{"compound": "Ag2GeS4Zn", "space_group": "Pc", "system": "on the lattice of Ag2ZnSiS4", "method": "PBEsol", "wavenumber of the lowest-lying optical phonon at the Brillouin zone centre (negative if imaginary) [cm^-1]": 31.85}
{"compound": "γ′-trinickel aluminide", "space_group": "Pm-3m", "system": "+3.6% biaxial strain in the (110) plane", "method": "HSE06", "wavenumber of the lowest-lying optical phonon at the Brillouin zone centre (negative if imaginary) [cm^-1]": 189.7}
{"compound": "Ba4SSe3", "space_group": "P4/mmm", "method": "HSE06", "wavenumber of the lowest-lying optical phonon at the Brillouin zone centre (negative if imaginary) [cm^-1]": 40.57}
{"compound": "C2N2Nb3V", "space_group": "P3m1", "method": "SevenNet-0 (machine-learned potential)", "wavenumber of the lowest-lying optical phonon at the Brillouin zone centre (negative if imaginary) [cm^-1]": 65.48}
{"compound": "AsF3O4Sn3", "space_group": "R3", "system": "on the lattice of Sn3PO4F3", "method": "PBEsol", "wavenumber of the lowest-lying optical phonon at the Brillouin zone centre (negative if imaginary) [cm^-1]": 62.04, "direction-averaged optical dielectric constant": 4.056, "directionally averaged long-wavelength refractive index": 2.014, "refractive index difference n_e − n_o": 0.043}
{"compound": "AsIn4P2Sb", "space_group": "R3m", "method": "r²SCAN", "wavenumber of the lowest-lying optical phonon at the Brillouin zone centre (negative if imaginary) [cm^-1]": 32.39, "orientation-averaged phonon thermal conductivity at 300 K [W/m·K]": 13.64, "300 K lattice thermal conductivity (LTC) transverse to the c axis [W/m·K]": 15.32, "directionally averaged lattice thermal conductivity at 300 K without isotope scattering [W/m·K]": 13.69}
{"compound": "K3TaSeTe3", "space_group": "R3m", "system": "+0.8% uniaxial strain along [1-100]", "method": "PBEsol", "wavenumber of the lowest-lying optical phonon at the Brillouin zone centre (negative if imaginary) [cm^-1]": 45.37}
{"compound": "NaTlSSe", "space_group": "I212121", "method": "MACE-MPA-0 (machine-learned potential)", "remark": "doubtful: it relaxed to a cell whose proportions differ from the given one's by over 8%", "wavenumber of the lowest-lying optical phonon at the Brillouin zone centre (negative if imaginary) [cm^-1]": 47.32}
{"compound": "chalcopyrite copper indium sulfide", "method": "r²SCAN", "wavenumber of the lowest-lying optical phonon at the Brillouin zone centre (negative if imaginary) [cm^-1]": 71.95, "orientation-averaged phonon thermal conductivity at 300 K [W/m·K]": 8.908, "300 K lattice thermal conductivity (LTC) transverse to the c axis [W/m·K]": 8.909, "c-axis lattice thermal conductivity at 300 K [W/m·K]": 8.905, "directionally averaged lattice thermal conductivity at 300 K without isotope scattering [W/m·K]": 8.943, "experimental value": "thermal conductivity = 0.037 W/(cm K), or 3.7 W/(m K) (chalcopyrite)"}
{"compound": "In2B2AsBi3", "space_group": "C2", "method": "SevenNet-0 (machine-learned potential)", "remark": "doubtful: it relaxed to a cell whose proportions differ from the given one's by over 8%", "wavenumber of the lowest-lying optical phonon at the Brillouin zone centre (negative if imaginary) [cm^-1]": 12.13}
{"compound": "Ca2Ga3Ru", "space_group": "R-3m", "method": "PET-OMat-S (machine-learned potential)", "wavenumber of the lowest-lying optical phonon at the Brillouin zone centre (negative if imaginary) [cm^-1]": 101.7}
{"compound": "Al4As4SZn", "space_group": "R3m", "system": "on the lattice of ZnGa4As4S", "method": "r²SCAN", "wavenumber of the lowest-lying optical phonon at the Brillouin zone centre (negative if imaginary) [cm^-1]": 53.27}
{"compound": "Nb3Au2", "space_group": "I4/mmm", "system": "-1.2% biaxial strain in the (001) plane", "method": "PBEsol", "wavenumber of the lowest-lying optical phonon at the Brillouin zone centre (negative if imaginary) [cm^-1]": 98.49}
{"compound": "Cd3STe2", "space_group": "Imm2", "system": "-3% biaxial strain in the (001) plane", "method": "r²SCAN", "wavenumber of the lowest-lying optical phonon at the Brillouin zone centre (negative if imaginary) [cm^-1]": 31.93}
{"compound": "LuMoO4I", "space_group": "C2/m", "method": "r²SCAN", "wavenumber of the lowest-lying optical phonon at the Brillouin zone centre (negative if imaginary) [cm^-1]": 31.72}
{"compound": "CrFeV4", "space_group": "P4/mmm", "system": "+2% biaxial strain in the (001) plane", "method": "r²SCAN", "wavenumber of the lowest-lying optical phonon at the Brillouin zone centre (negative if imaginary) [cm^-1]": 101.4}
{"compound": "Al2Au2SSe3", "space_group": "Pm", "method": "PET-MAD-S 1.6+D3(BJ) (machine-learned potential)", "wavenumber of the lowest-lying optical phonon at the Brillouin zone centre (negative if imaginary) [cm^-1]": 50.54}
{"compound": "LaAu4Pd", "space_group": "F-43m", "method": "PET-MAD-S 1.6 (machine-learned potential)", "wavenumber of the lowest-lying optical phonon at the Brillouin zone centre (negative if imaginary) [cm^-1]": 18.60}
{"compound": "CGe4Si5", "space_group": "R3m", "system": "-3% uniaxial strain along [0001], other dimensions held", "method": "SevenNet-l3i5 (machine-learned potential)", "wavenumber of the lowest-lying optical phonon at the Brillouin zone centre (negative if imaginary) [cm^-1]": 54.76}
{"compound": "Cu2ZnSnSe3Te", "space_group": "Cm", "method": "PET-MAD-S 1.6 (machine-learned potential)", "wavenumber of the lowest-lying optical phonon at the Brillouin zone centre (negative if imaginary) [cm^-1]": 59.16}
{"compound": "C2V3Zn", "space_group": "P6_3/mmc", "method": "HSE06", "wavenumber of the lowest-lying optical phonon at the Brillouin zone centre (negative if imaginary) [cm^-1]": 74.63}
{"compound": "Au2CaMgSn", "space_group": "I-4m2", "system": "on the lattice of SrMgAu2Sn", "method": "HISS", "wavenumber of the lowest-lying optical phonon at the Brillouin zone centre (negative if imaginary) [cm^-1]": 47.61}
{"compound": "defect chalcopyrite cobalt thiogallate", "method": "PBEsol", "wavenumber of the lowest-lying optical phonon at the Brillouin zone centre (negative if imaginary) [cm^-1]": 115.6}
{"compound": "ZrAlGa2", "space_group": "P4/mmm", "method": "PBEsol", "wavenumber of the lowest-lying optical phonon at the Brillouin zone centre (negative if imaginary) [cm^-1]": 120.0}